Computed values

When triclinic Sn2Hf2S5Se2Te (P1) is calculated with r²SCAN (remark: doubtful: it includes the strain energy of another functional's geometry), the energy of mixing from Sn4S5Se2Te and Hf4S5Se2Te in the Cm structure is 48.06 meV/atom.